Formula; Symmetry; Theory; Result
Sr-La-Zn-Sn compound SrLaZn2Sn2; #164; r2SCAN; "density 6.01 g/cm³; energy above competing phases 13 meV/atom; cohesive energy 3.21 eV/atom; states at Fermi level 0.40 per eV per atom"
Na2Mn3F12; P2; r2SCAN+U; volume 13.0 Å³ per atom